First-principles data

[rVV10] Re3MoSe2Te6 (P3m1): near-Fermi-level density of states (DOS, window half-width ≈ 0.4 eV) = 0.671 states/eV per atom, spin polarization around the Fermi energy = 14.47 %, highest spin moment of any atom = 0.647 μ_B